Calculations on RuNiCu (Fmm2) (at 5 GPa) with DFT-LDA yield a density of states within about 0.2 eV of the Fermi level of 1.378 states/eV per atom and a mean Fermi velocity of 2.689 10⁵ m/s.
Calculations on InAlBi2 (P3m1) with r2SCAN meta-GGA (remark: doubtful) yield a density of states within about 0.2 eV of the Fermi level of 0.018 states/eV per atom.
Calculations on infinite-layer CaFeO2 (P4/mmm) with r2SCAN meta-GGA yield a density of states within about 0.2 eV of the Fermi level of 0.278 states/eV per atom, a mean Fermi velocity of 3.777 10⁵ m/s, a spin polarisation near the Fermi level of -64.26 % and a largest spin moment on one atom of 3.391 μB.
With DFT (PBEsol), we obtain for Pt4FeAl3 (P3m1) a density of states within about 0.2 eV of the Fermi level of 0.529 states/eV per atom, a spin polarisation near the Fermi level of -16.72 % and a largest spin moment on one atom of 2.378 μB.
Calculations on Pt3Ni3Ge2Si (Pm) with DFT (PBEsol) yield a density of states within about 0.2 eV of the Fermi level of 0.259 states/eV per atom.
With DFT-LDA, we obtain for Co3GeSi2 (Cmmm) (+2% isotropic strain within the (010) plane) a density of states within about 0.2 eV of the Fermi level of 0.988 states/eV per atom, a spin polarisation near the Fermi level of -42.59 % and a largest spin moment on one atom of 0.429 μB.
Calculations on HfVB2 (Pmn21) with DFT-LDA yield a density of states within about 0.2 eV of the Fermi level of 0.416 states/eV per atom.
Calculations on Ge4SnC3 (P3m1) (+0.5% isotropic strain within the (0001) plane) with GFN1-xTB (tight binding) yield a density of states within about 0.2 eV of the Fermi level of 0.129 states/eV per atom, an energy relative to the unstrained cell of 0.464 meV/atom and a mean in-plane stress, positive in tension of 1.025 GPa.
With DFT (PBEsol), we obtain for Pt3Zn3Sn2 (Pmm2) (+1% biaxial strain in the (010) plane) a density of states within about 0.2 eV of the Fermi level of 0.359 states/eV per atom and a mean in-plane stress, positive in tension of 1.718 GPa.
Calculations on WN (P63mc) with DFT-LDA yield a density of states within about 0.2 eV of the Fermi level of 0.640 states/eV per atom, a mean Fermi velocity of 4.112 10⁵ m/s and an energy relative to the WC type structure of 78.72 meV/atom.
With DFT (PBEsol), we obtain for Pb3HgTaP4 (P-43m) (pressure: 8 GPa) a density of states within about 0.2 eV of the Fermi level of 0.421 states/eV per atom.
With BLYP, we obtain for GaAlNSb (Pmm2) a density of states within about 0.2 eV of the Fermi level of 0.320 states/eV per atom and a mean Fermi velocity of 7.323 10⁵ m/s.
With vdW-DF-C09, we obtain for Ag2InN2I (I-4m2) (+0.5% isotropic strain within the (001) plane) a density of states within about 0.2 eV of the Fermi level of 0.346 states/eV per atom, an energy relative to the unstrained cell of 0.679 meV/atom and a mean in-plane stress, positive in tension of 1.113 GPa.
Calculations on Cs2TiPCl (P-6m2) with DFT-LDA yield a density of states within about 0.2 eV of the Fermi level of 0.607 states/eV per atom, a spin polarisation near the Fermi level of 72.21 % and a largest spin moment on one atom of 1.040 μB.
Calculations on ZrTiSiGe (Pmm2) with DFT (PBE) yield a density of states within about 0.2 eV of the Fermi level of 0.401 states/eV per atom.
Calculations on FeCoAl2As2 (R-3m) (+1% isotropic strain within the (11-20) plane) with DFT (PBE) yield a density of states within about 0.2 eV of the Fermi level of 0.688 states/eV per atom, a spin polarisation near the Fermi level of -33.99 %, a largest spin moment on one atom of 0.426 μB, an energy relative to the unstrained cell of 1.805 meV/atom and a mean in-plane stress, positive in tension of 1.943 GPa.
With vdW-DF-cx, we obtain for Zr3Ta3Pb4 (Amm2) a density of states within about 0.2 eV of the Fermi level of 0.544 states/eV per atom.
With DFT-LDA, we obtain for Te (Pm-3m) (pressure: 3 GPa) a density of states within about 0.2 eV of the Fermi level of 0.537 states/eV per atom.
With DFT (PBE), we obtain for TaNb3P4 (Pm) (uniaxially strained by +1% along [001], zero transverse strain) a density of states within about 0.2 eV of the Fermi level of 0.713 states/eV per atom, an energy relative to the unstrained cell of 1.378 meV/atom and a uniaxial stress, positive in tension of 2.480 GPa.
Calculations on a sheet of TaS2 with DFT-LDA yield a density of states within about 0.2 eV of the Fermi level of 0.503 states/eV per atom.
Calculations on a sheet of Zr2Sn2SSe7 (+2.4% uniaxial strain in its plane, at right angles to a shortest lattice vector, other dimensions held) with WC yield a density of states within about 0.2 eV of the Fermi level of 0.195 states/eV per atom.
With optB86b-vdW, we obtain for theta-Al2Cu (+1% isotropic strain within the (001) plane) (remark: doubtful: the k-mesh, or the interpolation on it, may be too coarse) a density of states within about 0.2 eV of the Fermi level of 0.331 states/eV per atom.
Calculations on hexagonal NiSe (pressure: 2.5 GPa) with DFT (PBEsol) yield a density of states within about 0.2 eV of the Fermi level of 0.617 states/eV per atom and a mean Fermi velocity of 4.278 10⁵ m/s.
Calculations on CoZnOS (P3m1) with DFT (PBEsol) yield a density of states within about 0.2 eV of the Fermi level of 0.651 states/eV per atom, a mean Fermi velocity of 1.432 10⁵ m/s, a spin polarisation near the Fermi level of -84.56 % and a largest spin moment on one atom of 2.415 μB.